Computed values

crystal & space group & case & functional & remark & result \\
\hline
orthorhombic CuAsTe & Pbcn & same cell size and shape as CuAsSe & DFT-HSE06 & - & N(E) within ~0.4 eV of EF 0.159 states/eV per atom \\
tetragonal Cs₂KSnOF₅ & I4mm & [110] axis strained uniaxially by -2.4% & CHGNet 0.3.0+D3(BJ) (machine-learned potential) & - & volume 19.8 A^3/atom \\
cubic K₂TaNbO₆ & Fm3̄m & - & DFT (LDA) & doubtful & relative total energy (Cm phase taken as zero) 0.580 meV/atom \\
LiNi5 & R32 & spins ferromagnetic & DFT-r2SCAN & doubtful: it includes the strain energy of another functional's geometry & formation energy per atom 0.06 eV per atom \\
orthorhombic Lu₄AsTe₃ & Cmmm & at a pressure of 1 GPa & DFT-r2SCAN & - & volume 26.1 A^3/atom \\
rhombohedral Ba₂IrAu & R3m & - & DFT (LDA) & doubtful: the average over energy may be far from the value at the Fermi level itself, and can even change the other way & N(E) within ~0.2 eV of EF 0.725 states/eV per atom \\
monoclinic InGa₂Te₃ & C2/m & - & PBEsol+D3(BJ) & - & volume 29.8 A^3/atom \\
AgInSiSe4 & I-4 & - & PET-OMAD-S (machine-learned potential) & without LO-TO splitting & highest Γ-point phonon frequency 409 1/cm \\
RhNi4 & I4/mmm & - & DFT-r2SCAN & - & formation energy per atom 0.03 eV per atom \\
Tl2O & R-3m & +1.5% uniaxial strain along [11-20] & DFT (LDA) & - & calculated smallest direct gap 0.485 eV \\
PbCdSnTe3 & P3m1 & +3.6% biaxial strain in the (0001) plane & DFT-HSE06 & - & calculated bandgap 0.44 eV \\
monoclinic Pb₂MgCdSn₂Se₆ & C2 & (010) plane strained biaxially by -0.5% & DFT-HSE06 & - & calculated bandgap 0.60 eV \\
GeSb4S7 & P-3m1 & - & r2SCAN+rVV10 & - & hole effective mass (harmonic mean over directions) 0.569 mₑ \\
HfTiCoSi2 & I-4m2 & - & DFT-PBEsol & - & theoretical density 7.315 g/cc; mean NN distance 2.473 Å; a-axis lattice constant 3.700 Å; c 11.32 Å; avg. NN distance at the Ti site (8 neighbors) 2.846 Å \\
monoclinic HfPtSe₄ & C2/m & - & rev-vdW-DF2 & - & formation energy per atom -0.77 eV per atom \\
rhombohedral Al₃B₄N₄P₃ & R3m & - & r2SCAN+rVV10 & - & N(E) within ~0.4 eV of EF 0.086 states/eV per atom \\
tetragonal MnRhCoAl & P4̄2m & - & DFT-HSE06 & - & N(E) within ~0.4 eV of EF 0.371 states/eV per atom; spin polarization near EF -32.99 %; maximum local spin moment 3.953 Bohr magnetons \\
MgZnMo2O8 & P2 & - & DFT-PBEsol & - & conduction-band effective mass 1.41 mₑ \\
trigonal NiAg₂Cu₃Sn₆ & P3m1 & - & DFT-PBEsol & - & calculated bandgap 0.00 eV \\
Mg4La4CdAg3In4 & P-43m & - & DFT-HSE06 & - & compression modulus 54 GPa \\
trigonal Hg₆S₄SeTe & P3m1 & - & PET-OMat-S (machine-learned potential) & - & volume 29.2 A^3/atom \\
hexagonal CaPtS₃ & P6₃/mmc & - & DFT-PBEsol & - & volume 21.2 A^3/atom \\
hexagonal La₃InN₂ & P6₃/mmc & - & PET-OMat-S (machine-learned potential) & without LO-TO splitting & highest Γ-point phonon frequency 332 1/cm \\
orthorhombic BaHg₂ & Imma & - & SOGGA & - & calculated bandgap 0.00 eV \\